Calculated properties

MACE-MPA-0 (machine-learned potential) predicts that ZnNiHf4 (space group Cmmm) has a V/N of 18.9 Å³ per atom.